Sr2AgPtO6 (space group P21/c)
functional: r²SCAN
atomic volume: 13.4 A^3/atom

CaPb2As2 (space group R-3m)
functional: r2SCAN+rVV10
total solar absorptance of an opaque surface: 57 %
visible light transmittance of a 10 nm film: 27 %
spectral width of the indefinite-permittivity range: 0.00 eV
average interband ε₂ between 800 and 2500 nm: 3.3

C16H14O4 (space group Cc)
functional: r2SCAN+rVV10
formation enthalpy: -0.20 eV per atom

Ba6Ge2ON (space group No. 225)
functional: r2SCAN+rVV10
elastic shear modulus: 24.3 GPa
Young modulus: 61.2 GPa
Poisson ratio: 0.26
crystal density: 5.32 g/cm3
inverse volume compressibility: 42.1 GPa
universal anisotropic index: 0.13

Ba2BiInS5 (space group No. 36)
functional: r2SCAN+rVV10
bulk/shear modulus ratio: 1.97
longitudinal sound velocity: 3.87 km/s
transverse sound velocity: 2.13 km/s
Debye-averaged speed of sound: 2.37 km/s
Debye characteristic temperature: 235 K
minimum phonon thermal conductivity: 0.50 W m-1 K-1

C14H14O2S2 (space group No. 2)
functional: r2SCAN+rVV10
band gap pressure coefficient: -94.7 meV/GPa
theoretical band-gap deformation potential dE_g/d ln V: 1.09 eV
theoretical dE_g^dir/d ln V: 0.41 eV
inverse volume compressibility: 11.5 GPa

SrZnAsH (space group P4/nmm)
functional: r²SCAN
electron effective mass in the ab plane: 0.17 m₀
electron effective mass along the c axis: 0.90 m₀

Sc5AsSe5 (space group No. 12)
functional: r²SCAN
ħω_p (intraband, unscreened): 3.46 eV
minimum unscreened ħω_p over polarizations: 2.96 eV
lowest plasmon excitation energy: 1.31 eV
energy width of the transparent range above the plasmon: 0.00 eV
total solar absorptance of an opaque surface: 65 %
visible light transmittance of a 10 nm film: 67 %

Cs2Na2IrO4 (space group No. 12)
functional: r²SCAN
Weiss temperature θW: -46 K

Y2NiPt (space group Amm2)
functional: r²SCAN
ε2^inter(0.5 eV): 33
ε2^inter(0.75 eV): 32
ε2^inter(1 eV): 26
ε2^inter(1.25 eV): 29
ε2^inter(1.5 eV): 26
ε2^inter(2 eV): 18

Co21In2B6 (space group Fm-3m)
functional: r²SCAN
logarithmic volume derivative of the magnetic moment: 1.50
inverse volume compressibility: 207 GPa

NaLaCu2F8 (space group No. 97)
functional: r2SCAN+U
La 5d electron count per atom (filled states): 0.9
centre of gravity of the occupied La 5d states with respect to the top of the valence band: -2.86 eV
La 4f electron count per atom (filled states): 0.2
centre of gravity of the occupied La 4f states with respect to the top of the valence band: -2.08 eV
Cu 3d electron count per atom (filled states): 9.1
centre of gravity of the occupied Cu 3d states with respect to the top of the valence band: -2.29 eV

Rb2WI6 (space group No. 87)
functional: r2SCAN+U+rVV10
energy above the convex hull: 3 meV/atom
crystal density: 5.13 g/cm3

PbCu3TeO7 (space group No. 62)
functional: r2SCAN+U
nearest-neighbour bond length d(Cu–O): 1.88 angstrom
nearest-neighbour bond length d(Te–O): 1.88 angstrom
nearest-neighbour bond length d(Pb–O): 2.41 angstrom

Cu2P3O10 (space group P21/m)
functional: r²SCAN
total magnetic moment per atom: 0.20 μB per atom

Hf2WAl (space group No. 123)
functional: r²SCAN
Hf 5d electron count per atom (filled states): 3.1
mean energy of the filled hafnium 5d states measured from the Fermi level: -2.00 eV
W 5d electron count per atom (filled states): 5.1
mean energy of the filled tungsten 5d states measured from the Fermi level: -1.64 eV
Al 3p electron count per atom (filled states): 2.4
mean energy of the filled aluminum 3p states measured from the Fermi level: -2.55 eV

C2H3Cl3 (space group Pnma)
functional: r2SCAN+rVV10
bulk modulus: 9 GPa

La3MnAlS7 (space group P63)
functional: HSE06
theoretical lowest direct bandgap: 3.11 eV

La2RhCu3Sb4 (space group P-4m2)
functional: HSE06
theoretical band gap: 0.00 eV

Pt12In3Al (space group P4/mmm)
functional: r²SCAN
ε2^inter(0.5 eV): 24
ε2^inter(0.75 eV): 28
ε2^inter(1 eV): 29
ε2^inter(1.25 eV): 24
ε2^inter(1.5 eV): 25
ε2^inter(2 eV): 40

La2Ni9Ge (space group No. 65)
functional: r²SCAN
La 5d electron count per atom (filled states): 2.5
mean energy of the filled lanthanum 5d states measured from the Fermi level: -2.87 eV
La 4f electron count per atom (filled states): 0.3
mean energy of the filled lanthanum 4f states measured from the Fermi level: -1.85 eV
Ni 3d electron count per atom (filled states): 8.9
mean energy of the filled nickel 3d states measured from the Fermi level: -1.82 eV

ScMoAl2 (space group Immm)
functional: r²SCAN
mean atoms-in-molecules (AIM) basin volume for Sc: 10.7 Å3
mean atoms-in-molecules (AIM) basin volume for Mo: 24.0 Å3
mean atoms-in-molecules (AIM) basin volume for Al: 15.9 Å3

Sc5SnSe4 (space group No. 87)
functional: r²SCAN
volume-specific absorption cross-section σ_abs/V of a small sphere in H₂O (400–700 nm): 20 μm²/μm³
volume-specific absorption cross-section σ_abs/V of a small sphere in H₂O (700–1350 nm): 15 μm²/μm³

YZr2In (space group No. 63)
functional: r²SCAN
In 5p electron count per atom (filled states): 2.6
mean energy of the filled indium 5p states measured from the Fermi level: -1.40 eV